Calculated properties

[r²SCAN+rVV10] emplectite BiCuS2: minimum Cu–S interatomic distance = 2.27 angstrom, minimum Bi–S interatomic distance = 2.57 angstrom